[r²SCAN with HSE06 band edges] pyrochlore yttrium digermanate, O self-interstitial (O(i)), in the growth that favours it most: formation energy (charge +2, Fermi level at VBM) = 2.24 eV, formation energy (charge +1, Fermi level at VBM) = 2.79 eV, formation energy (charge 0, Fermi level at VBM) = 3.73 eV, formation energy (charge -1, Fermi level at VBM) = 6.50 eV, formation energy (charge -2, Fermi level at VBM) = 10.10 eV
[r²SCAN with HSE06 band edges] cubic barium zirconium oxide (Pm-3m), Zr vacancy defect (Vac(Zr)), in the growth that favours it most: formation energy (charge +1, Fermi level at VBM) = 4.77 eV, formation energy (charge 0, Fermi level at VBM) = 6.07 eV, formation energy (charge -1, Fermi level at VBM) = 7.75 eV, formation energy (charge -2, Fermi level at VBM) = 9.77 eV, formation energy (charge -4, Fermi level at VBM) = 11.69 eV
[r²SCAN with HSE06 band edges] alpha-Sr3(PO4)2 (R-3m), interstitial O, in the growth that favours it most (remark: further charges may be stable): formation energy (charge +2, Fermi level at VBM) = 1.67 eV, formation energy (charge +1, Fermi level at VBM) = 1.97 eV, formation energy (charge 0, Fermi level at VBM) = 3.29 eV, formation energy (charge -1, Fermi level at VBM) = 6.74 eV, formation energy (charge -2, Fermi level at VBM) = 10.09 eV
[r²SCAN with HSE06 band edges] bismuth platinate (Fd-3m), O self-interstitial (O(i)), in equilibrium with the phases into which the crystal would decompose (remark: further charges may be stable): formation energy (charge -2, Fermi level at VBM) = 4.41 eV
[r²SCAN with HSE06 band edges] CuS2Sc (P3m1), Mg substituting for Sc (Mg(Sc)), in the growth that favours it most: formation energy (charge 0, Fermi level at VBM) = 0.83 eV, formation energy (charge -1, Fermi level at VBM) = 0.87 eV
[r²SCAN+rVV10 with HSE06 band edges] β-potassium bismuth disulfide, K self-interstitial (K(i)), in the growth that favours it most: formation energy (charge +1, Fermi level at VBM) = 0.68 eV, formation energy (charge 0, Fermi level at VBM) = 2.82 eV
[r²SCAN+rVV10 with HSE06 band edges] spinel CdSc2Se4, Cd-on-Se antisite defect (Cd(Se)), in the growth that favours it most: formation energy (charge +2, Fermi level at VBM) = -0.19 eV, formation energy (charge +1, Fermi level at VBM) = 1.11 eV, formation energy (charge 0, Fermi level at VBM) = 2.45 eV
[r²SCAN with HSE06 band edges] disilicon dinitride oxide (Cmc21), O self-interstitial (O(i)), in the growth that favours it most (remark: further charges may be stable): formation energy (charge 0, Fermi level at VBM) = 5.12 eV, formation energy (charge -1, Fermi level at VBM) = 8.20 eV, formation energy (charge -2, Fermi level at VBM) = 11.09 eV